First-principles data

When one CO molecule in Si₄O₅N₂ with an amorphous structure (solute at rest in its lowest-energy site in one amorphous cell, centred 3.04 Å from the nearest atom of the solute-free host, minimum solute–host separation r(C–O) = 2.93 Å) is calculated with r2SCAN+rVV10 (remark: a learned potential made the glass; for the intact gas, which may also react with the glass; a lower site may be missing), the harmonic wavenumber of the guest with the glass held still (highest mode) is 2180 cm-1, the harmonic wavenumber of the guest with the glass held still (2nd highest mode) is 140 cm-1, the harmonic wavenumber of the guest with the glass held still (3rd highest mode) is 110 cm-1, the harmonic wavenumber of the guest with the glass held still (4th highest mode) is 90 cm-1, the harmonic wavenumber of the guest with the glass held still (5th highest mode) is 80 cm-1 and the harmonic wavenumber of the guest with the glass held still (6th highest mode) is 60 cm-1.

When one NH3 molecule in SiO₂ with an amorphous structure (TS geometry at one supercell's bottleneck, ringed by 9 Si and 9 O atoms and centred 2.48 Å from the nearest atom of the empty host, with a closest H–O contact of 2.27 Å) is calculated with r2SCAN+rVV10 (remark: a learned potential made the glass), the harmonic wavenumber of the guest with the glass held still (7th highest mode) is 320 cm-1, the harmonic wavenumber of the guest with the glass held still (8th highest mode) is 270 cm-1, the harmonic wavenumber of the guest with the glass held still (9th highest mode) is 250 cm-1, the harmonic wavenumber of the guest with the glass held still (10th highest mode) is 170 cm-1 and the harmonic wavenumber of the guest with the glass held still (11th highest mode) is 120 cm-1.

When one H2 molecule in amorphous Si₃₀B₈O₇₂ (borosilicate glass, 4 B : 15 Si) (TS geometry at one supercell's bottleneck, ringed by 8 Si and 8 O atoms and centred 2.09 Å from the nearest atom of the empty host, with a closest H–O contact of 2.41 Å) is calculated with r2SCAN+rVV10 (remark: the glass is a bond-switching model), the harmonic wavenumber of the guest with the glass held still (highest mode) is 4420 cm-1, the harmonic wavenumber of the guest with the glass held still (2nd highest mode) is 690 cm-1, the harmonic wavenumber of the guest with the glass held still (3rd highest mode) is 470 cm-1, the harmonic wavenumber of the guest with the glass held still (4th highest mode) is 290 cm-1 and the harmonic wavenumber of the guest with the glass held still (5th highest mode) is 200 cm-1.

We ran r2SCAN+rVV10 on one Xe atom in phosphosilicate glass (PSG) with P:Si = 1:8 (Si₃₂P₄O₇₄ model) (solute at rest in its lowest-energy site in one amorphous cell, centred 3 Å from the nearest atom of the solute-free host, minimum solute–host separation r(Xe–O) = 3.21 Å) (remark: the glass is a bond-switching model) and found that its harmonic wavenumber of the guest with the glass held still (highest mode) is 80 cm-1, its harmonic wavenumber of the guest with the glass held still (2nd highest mode) is 60 cm-1 and its harmonic wavenumber of the guest with the glass held still (3rd highest mode) is 30 cm-1.